Calculated properties

| Compound | Space group | Case | Theory | Remark | Result |
|---|---|---|---|---|---|
| AlInP2 | P-4m2 | point defect Co(Al) | DD-RSH-CAM | this charge state isn't settled | distance from the Co atom to its nearest neighbour, P (charge 0) 2.42 Å; displacement of the Co atom from the lattice site (charge 0) 0.02 Å; distance from the Co atom to its nearest neighbour, P (charge -1) 2.43 Å; displacement of the Co atom from the lattice site (charge -1) 0.00 Å |
| zinc-blende CdTe | F-43m | Ru on Cd's site | HSE06 | - | distance from the Ru atom to its nearest neighbour, Te (charge +2) 2.54 Å; displacement of the Ru atom from the lattice site (charge +2) 0.08 Å; distance from the Ru atom to its nearest neighbour, Te (charge 0) 2.72 Å; displacement of the Ru atom from the lattice site (charge 0) 0.04 Å; distance from the Ru atom to its nearest neighbour, Te (charge -1) 2.70 Å; displacement of the Ru atom from the lattice site (charge -1) 0.06 Å |
| hexagonal La2O3(0001) hydroxylated to 10.0 OH groups/nm² | - | Ta atom (in C6H19N3OTa; bonded to 3 N and O, and to 2 O of the surface) of the adsorbed product of the step O-Ta(NMe2)4* + H2O → O-Ta(NMe2)3(OH)* + HNMe2 (earlier: Ta(NMe2)5 binds at O-H and loses NMe2 as HNMe2), surface concentration Γ = 0.83 nm⁻² | r²SCAN on r²SCAN+rVV10 geometries | one of several forms of this termination; the surface is metastable, as it has a lower form; the product may have lower forms; a little less sure, as it converged slowly | Bader charge of Ta (with the core hole, counting its charge) 2.54 e; adsorbate's gain of Bader electrons with the core hole (which overstates the charge transfer) 0.39 |
| gas-phase oxidative addition of CH3CH2I to CoCl2 to form Co(C2H5)Cl2I | - | - | ωB97X-D3(BJ) | - | activation entropy at 298 K and 1 bar (from separated reactants, quartet path) -145.5 J/(mol K); zero-point contribution to the activation enthalpy (from separated reactants, quartet path) -2.4 kJ/mol |
| CH2CCH2 adsorbed on Si-terminated NiSi2(111) precovered with 5.2 CH3 per nm² | - | 1.15 nm² cell | rev-vdW-DF2 | this method missed its lab check on clean surfaces | adsorption energy (negative if bound) -1.51 eV; change in adsorption energy from the clean surface (positive if weaker) 0.53 eV |
| vacuum-separated HfO2 (111) slab containing 5 cation planes and constructed from the cubic structure (space group Fm-3m) | - | each surface carrying 1 added HF per 44 Å² | r²SCAN on r²SCAN+rVV10 geometries | not checked against measurements; the film left that phase as it relaxed, and what it became depends on the search | excess energy per surface area (mean of both faces, relative to the crystal and free HF at 0 K) 0.114 J/m²; energy relative to the bulk monoclinic (P21/c) phase and free HF at 0 K 264.7 meV per cation |
| zinc monoxide | - | Cu(Zn)-Si(Zn) associate, charge +2, spin 1/2, about C1 symmetry, nucleus: O with 1 Si at 1.64 Å and 2 Zn at 2.07 to 2.09 Å, 2.51 Å from the atom with the most spin | DD-PBE0 on HSE06 geometries | - | isotropic ¹⁷O hyperfine coupling a 2.21 MHz; axial ¹⁷O hyperfine coupling b (A∥ = a + 2b) -0.32 MHz; quadrupole coupling eQVzz/h of ¹⁷O -3.10 MHz; net spin on the atom (in its Voronoi cell) -0.002 electrons |
| reaction Si2H6* → 2 SiH3* on Co/Si-terminated CoSi(100) precovered with 2.6 acac per nm² | - | 1.56 nm² cell, acac: acetylacetonate | r²SCAN+rVV10//rev-vdW-DF2 | not checked against measurements; the surface itself rearranges; the layer rearranges into a higher form than its reference, and a lower one may exist; it may split as it lands; the slab's lower magnetic state isn't used | reaction energy (each species adsorbed separately) -0.33 eV |
| 2L MoGe2N4 (parallel, AbBcBbA BcCaCcB) | - | atomic planes listed from the bottom, A/B/C for anions and a/b/c for cations | rev-vdW-DF2 with spin-orbit coupling | not checked against measurements | mean electrostatic potential at the upper layer's atoms minus the lower's 105.7 mV |
| amorphous gallium zinc oxide with an atomic Ga:Zn ratio of 2:1 | - | O atom (bonded to 2 Ga and 1 Zn; 2.92 Å from the defect) at an O vacancy (charge 0; the missing O was bonded to 3 Ga; nearest metals Ga at 1.4 Å, Ga at 1.5 Å, Ga at 2.8 Å, Ga at 3.4 Å and Ga at 3.6 Å) | HSE06 on r²SCAN geometries | such values missed their lab check; a learned potential made the glass; includes a lasting rearrangement of the glass | quadrupole coupling C_Q of ¹⁷O 5.96 MHz |
| isolated Ni adatom on a freestanding 2H-phase WSe2 monolayer biaxially stretched by 4% | - | - | r²SCAN+rVV10 | the same atoms are lower as another defect; such values missed their lab check | transition level above valence band (+1/0) -0.13 eV; transition level below conduction band (+1/0) 1.24 eV; transition level relative to the vacuum level (+1/0) -5.53 eV |
| gallium monoarsenide | - | B(Ga)-V(Ga) associate, charge -2, spin 1/2, about Cs symmetry, nucleus: As with 1 B at 2.16 Å and 3 Ga at 2.49 Å, 3.48 Å from the atom with the most spin | PBEsol on HSE06 geometries | the isotropic part lacks core polarization; in a test radical the isotropic part was over 25% off the all-electron value | isotropic ⁷⁵As hyperfine coupling a 56.5 MHz; axial ⁷⁵As hyperfine coupling b (A∥ = a + 2b) 12.2 MHz |
| AuAl2 | Fm-3m | B migration by the interstitial mechanism, at rest B takes a site of Au and pushes that atom out | PBEsol + harmonic transition-state theory on rescaled r²SCAN geometries and vibrations | not checked against measurements; the lowest interstitial has a host atom off its site, which may take a high barrier to reach; the barrier differs much at the rougher settings that chose the path; most of the impurity would be trapped at vacancies, so a measured diffusivity would be lower | log10 of the diffusivity in m²/s (100 °C) -14.5; log10 of the diffusivity in m²/s (400 °C) -10.9; log10 of the diffusivity in m²/s (800 °C) -9.3; activation energy of diffusion (Arrhenius slope at 400 °C) 0.60 eV; log10 of the diffusion prefactor D0 in m²/s (400 °C) -6.5 |
| monoclinic zirconium(IV) oxide | P2_1/c | Ta(Zr)-H(i) associate, charge -1, spin 1/2, about C1 symmetry, nucleus: Zr with 7 O at 2.07 to 2.26 Å, 3.53 Å from the atom with the most spin | HSE06 | hardly checked against measurements for such a metal; the isotropic part lacks core polarization | axial ⁹¹Zr hyperfine coupling b (A∥ = a + 2b) -0.31 MHz |
| amorphous indium gallium oxide with an atomic In:Ga ratio of 1:5 | - | Ga atom (bonded to 5 O; 2.59 Å from the defect) at interstitial H (charge -1; as a hydroxyl; nearest metals Ga at 2.5 Å, Ga at 2.5 Å, Ga at 2.6 Å, Ga at 2.6 Å and Ga at 3.0 Å) | HSE06 on r²SCAN geometries | such values missed their lab check; a learned potential made the glass; metals trap two of the electrons, and in HSE06 such forms are almost never as stable as charge +1 | quadrupole coupling C_Q of ⁷¹Ga -17.3 MHz |
| cubic Sc2O3 | Ia-3 | N on O's site next to a vacancy of Sc, charge +4, C1 symmetry, local vibrational mode: the highest of 5 found about its light atoms | PBEsol at r²SCAN's lattice | its lab check passed, but had no case like this | harmonic wavenumber 1491 cm-1 |